First-principles data

Calculations on a (100)-oriented surface of Ag₂AlBO₄ in I4̄, tetragonal (film 7.2 angstroms in thickness) with LDA (remark: doubtful: it includes the strain energy of another functional's geometry) yield a surface energy γ of 1.66 J m⁻².
Calculations on the (100) surface of Ca6ZnAl in I4/mmm (13.2 Å film) with PET-OMat-S (machine-learned potential) yield a surface energy γ of 0.47 J m⁻².
Calculations on a (101)-oriented surface of Rb₂TeO₂F₄ in I4/m, tetragonal (film 20.4 angstroms in thickness) with r2SCAN+D4 yield a surface energy γ of 0.16 J m⁻².
Calculations on a (101̄1)-oriented surface of Mg₂Ga in P6₃/mmc, hexagonal (film 10.6 angstroms in thickness) with PBEsol yield a surface energy γ of 0.68 J m⁻².
With MACE-MPA-0 (machine-learned potential), we obtain for a (110)-oriented surface of ScNi₂Al in Fm3̄m, cubic (film 8.5 angstroms in thickness) a surface energy γ of 1.39 J m⁻².
Calculations on a (112̄0)-oriented surface of ordered In₀.₂Ga₀.₈P₀.₂Sb₀.₈ in R3m, rhombohedral (film 6.4 angstroms in thickness) with BLYP (remark: doubtful: it includes the strain energy of another functional's geometry) yield a surface energy γ of 0.27 J m⁻².
Calculations on the (010) surface of MgCdTe2 in Cm (4.6 Å film) with BLYP (remark: doubtful: it includes the strain energy of another functional's geometry) yield a surface energy γ of 0.18 J m⁻².
Calculations on a (100)-oriented surface of Nb₂Mo₃ in C2/m, monoclinic (film 6.5 angstroms in thickness) with PBEsol yield a surface energy γ of 3.09 J m⁻².
With PET-OMAD-S (machine-learned potential), we obtain for the (10-10) surface of Mg3Ir2RhGa3 in P-62m (12.6 Å film) a surface energy γ of 1.61 J m⁻².
With PET-OMAD-S (machine-learned potential), we obtain for a (0001)-oriented surface of BiAs₃ in R3̄m, rhombohedral (film 7.3 angstroms in thickness) a surface energy γ of 0.19 J m⁻².
Calculations on a (112̄0)-oriented surface of ordered Cs₀.₅Rb₀.₅LaO₂ in P6̄m2, hexagonal (film 5.6 angstroms in thickness) with r2SCAN yield a surface energy γ of 0.79 J m⁻².
With HSE06, we obtain for a (112̄0)-oriented surface of CoPd₄Ni₃ in P3m1, trigonal (film 5.3 angstroms in thickness) (remark: doubtful: it includes the strain energy of another functional's geometry) a surface energy γ of 1.40 J m⁻².
With PBEsol, we obtain for a (100)-oriented surface of SrAl₂Te₄ in I422, tetragonal (film 8.2 angstroms in thickness) a surface energy γ of 0.21 J m⁻².
Calculations on a (101)-oriented surface of V₅Mo₄Rh in P4/mmm, tetragonal (film 8.9 angstroms in thickness) with HSE06 (remark: doubtful: it includes the strain energy of another functional's geometry) yield a surface energy γ of 3.15 J m⁻².
Calculations on a (110)-oriented surface of Ti₃WRu₂ in P4/mmm, tetragonal (film 8.7 angstroms in thickness) with MS0 (remark: doubtful: it includes the strain energy of another functional's geometry) yield a surface energy γ of 2.94 J m⁻².
Calculations on a (101̄0)-oriented surface of Ba₂Pt₄InSn in P3̄m1, trigonal (film 4.0 angstroms in thickness) with HSE06 (remark: doubtful: it includes the strain energy of another functional's geometry) yield a surface energy γ of 1.06 J m⁻².
Calculations on a (112̄0)-oriented surface of V₂O₃ in R3̄, rhombohedral (film 4.8 angstroms in thickness) with PBEsol yield a surface energy γ of 1.22 J m⁻².
Calculations on a (100)-oriented surface of TiCu₄ in I4/m, tetragonal (film 8.7 angstroms in thickness) with PET-OMAD-S (machine-learned potential) yield a surface energy γ of 2.27 J m⁻².
With r2SCAN, we obtain for a (100)-oriented surface of Nb₃WMo₂ in Cmmm, orthorhombic (film 4.5 angstroms in thickness) (remark: doubtful: the cells may differ in a second way, such as a distortion that only some of them made, so their differences needn't come from the stated change) a surface energy γ of 2.75 J m⁻².
With SevenNet-0 (machine-learned potential), we obtain for a (010)-oriented surface of La₃Ag₃In in P1̄, triclinic (film 11.2 angstroms in thickness) a surface energy γ of 0.50 J m⁻².
Calculations on a (101)-oriented surface of Cs₂IrCl₄Br₂ in I4/mmm, tetragonal (film 11.9 angstroms in thickness) with LDA (remark: doubtful: it includes the strain energy of another functional's geometry) yield a surface energy γ of 0.14 J m⁻².
Calculations on a (110)-oriented surface of NbRhCuIn in F4̄3m, cubic (film 8.9 angstroms in thickness) with BLYP (remark: doubtful: it includes the strain energy of another functional's geometry) yield a surface energy γ of 1.14 J m⁻².
With r2SCAN+SOC, we obtain for the (110) surface of Ir8In in I4/mmm (11.6 Å film) (remark: doubtful: it includes the strain energy of another functional's geometry) a surface energy γ of 3.08 J m⁻².
Calculations on a (010)-oriented surface of ScAuSnS₂Se in Cmcm, orthorhombic (film 14.0 angstroms in thickness) with r2SCAN+SOC (remark: doubtful: it includes the strain energy of another functional's geometry) yield a surface energy γ of 0.26 J m⁻².
Calculations on the (110) surface of YbGa in Pm-3m (5.0 Å film) with PBEsol (remark: doubtful: two programs disagree under PBEsol) yield a surface energy γ of 0.89 J m⁻².
With r2SCAN, we obtain for the (11-20) surface of InAl4P3Sb2 in R3m (4.1 Å film) a surface energy γ of 0.55 J m⁻².
Calculations on a (112̄0)-oriented surface of BaAgF₆ in R3̄m, rhombohedral (film 11.3 angstroms in thickness) with SevenNet-0 (machine-learned potential) yield a surface energy γ of 0.10 J m⁻².
Calculations on a (100)-oriented surface of CrB-type LaGa (film 8.9 angstroms in thickness) with MS-PBEl (remark: doubtful: it includes the strain energy of another functional's geometry) yield a surface energy γ of 0.97 J m⁻².
Calculations on the (100) surface of CdHg2STe2 in Imm2 (11.2 Å film) with r2SCAN yield a surface energy γ of 0.21 J m⁻².
With PBEsol, we obtain for a (100)-oriented surface of Mo₃Al₈ in C2/m, monoclinic (film 4.5 angstroms in thickness) a surface energy γ of 2.24 J m⁻².
Calculations on a (110)-oriented surface of VPd₂Zn in P4/mmm, tetragonal (film 3.9 angstroms in thickness) with SevenNet-l3i5 (machine-learned potential) yield a surface energy γ of 1.33 J m⁻².
With PBEsol, we obtain for a (110)-oriented surface of VPd₂Cu in P4/mmm, tetragonal (film 7.7 angstroms in thickness) a surface energy γ of 2.12 J m⁻².